Simulation summary

Crystal & Space group & System & Method & Remark & Result \\
\hline
Cu$_{3}$TaPo$_{4}$ & P$\bar{4}$3m, no. 215 & - & DD-r²SCANH with spin-orbit coupling & - & smallest vertical gap relative to the band gap E$_{g}$, both from DD-r2SCANH 0.62 eV \\
TiAlLaSrO$_{6}$ & Pmmm, no. 47 & - & r2SCAN meta-GGA & - & incompressibility 197 GPa \\
YFe3 & R-3m & - & r2SCAN meta-GGA & - & computed E$_{gap}$ 0.00 eV \\
Co2IrP3I5F9 & C2 & - & r2SCAN meta-GGA & - & average volume per atom 26.2 Å3/atom \\
Al$_{3}$KSi$_{2}$F$_{18}$ & P$\bar{3}$m1, no. 164 & - & r2SCAN meta-GGA & - & weighted surface energy of the Wulff shape 0.33 J/m2; relative area of the most exposed facet family in the Wulff construction 49 %; flatness of the equilibrium crystal habit 2.51; elongation of the equilibrium crystal habit 1; degree of sphericity of the equilibrium crystal habit 0.80; formation energy at a particle size of 5 nm -3.548 eV per atom \\
Ge$_{2}$P$_{2}$Se$_{6}$ & R$\bar{3}$, no. 148 & hydrogen interstitial defect (H$_\text{i}$) & the study of a defect in HSE06 (with r²SCAN+rVV10's lattice and size correction) & - & donor level below the CBM (HSE06) 1.11 eV; acceptor transition level of the defect above the valence band maximum (HSE06) 0.48 eV; ionisation energy of the defect's deepest level with respect to the nearer band edge (HSE06) 0.48 eV; HSE06 formation energy of H_i⁺ at the VBM (H$_{2}$ gas reference) 0.92 eV \\
Zn$_{2}$Ni$_{2}$Ge & P$\bar{3}$m1, no. 164 & (11$\bar{2}$0) face, NM calculation & r2SCAN meta-GGA & - & surface energy σ 1.39 J/m2 \\
Sn$_{6}$Co$_{6}$Fe$_{6}$Ba & P$\bar{3}$, no. 147 & - & r2SCAN meta-GGA & - & crystallographic density D$_{x}$ 7.56 g cm⁻³; E$_{coh}$ per atom 4.07 eV per atom; total density of states (TDOS) at E$_{F}$ 0.384 per eV per atom \\
IrOsVMg & F$\bar{4}$3m, no. 216 & compare: mixture & DFT (PBEsol) & - & volume calculated with the PBEsol functional 13.76 Å3/atom; E$_{f}$ (PBEsol) -0.239 eV per atom \\
Sc$_{2}$GeTe & R$\bar{3}$m, no. 166 & (10$\bar{1}$4) face, slab: large & the study of adsorption in BEEF-vdW (on RPBE's structures) & - & standard deviation of the oxygen adsorption energy over the BEEF-vdW ensemble 0.26 eV \\
Zr$_{2}$HfSr$_{6}$Ge$_{2}$SiO$_{18}$ & P$\bar{3}$, no. 147 & - & HSE06 hybrid DFT & - & computed E$_{gap}$ 5.77 eV \\
Mg2TiO4 & P4122 & (210) surface & r2SCAN meta-GGA & - & surface energy σ 1.51 J/m2 \\
FeAl6 & Cmcm & (111) surface & the study of adsorption in HSE06 (starting from r²SCAN's structures) & - & HSE06-calculated chlorine adsorption energy ΔE_Cl -1.71 eV \\
VSn$_{2}$La$_{12}$NaO$_{24}$ & R$\bar{3}$, no. 148 & - & r2SCAN meta-GGA & the magnetic order is undecided & net magnetic moment μ 0.05 Bohr magnetons per atom \\
BiLaO$_{2}$Se & Amm2, no. 38 & - & r2SCAN meta-GGA & - & formation energy -2.20 eV per atom \\
BiYO$_{3}$ & R3c, no. 161 & - & r2SCAN meta-GGA & - & electronic contribution to the dielectric constant from r2SCAN 4.87 \\
Ti$_{4}$KO$_{6}$ & P2$_{1}$/m, no. 11 & - & r2SCAN meta-GGA & - & average volume per atom 12.6 Å3/atom \\
TaGaCa$_{2}$O$_{6}$ & P2$_{1}$/c, no. 14 & - & HSE06, of the electrons alone, at long wavelengths & - & linear birefringence 0.013; refractive index 1.991 \\
Bi$_{2}$InBa$_{2}$F & P2$_{1}$2$_{1}$2$_{1}$, no. 19 & (021) face & r²SCAN+rVV10 & may be polar & surface energy σ 0.67 J/m2 \\
K2PdSi5S12 & C2/m & - & r2SCAN meta-GGA & - & formation energy -0.87 eV per atom \\
Al$_{2}$PtNi$_{2}$Ge & P4/mmm, no. 123 & (110) face & r2SCAN meta-GGA & on (110), nearest to Pt & dissociative adsorption barrier of gas-phase H$_{2}$ (r2SCAN) 0.52 eV; transition-state (TS) energy for H$_{2}$ splitting at the r2SCAN level 0.52 eV \\
Mg4Fe7In(SO4)8F8 & P-1 & - & r²SCAN+U & the magnetic order is undecided & net magnetic moment μ 0.08 Bohr magnetons per atom \\
TlGaO2 & R-3m & - & HSE06 hybrid DFT & - & computed min. direct gap 1.56 eV; computed E$_{g}$^SOC 0.17 eV \\
Sn$_{2}$Ta$_{2}$Ti$_{7}$C$_{6}$As$_{2}$ & R$\bar{3}$m, no. 166 & - & r2SCAN meta-GGA & - & incompressibility 176 GPa \\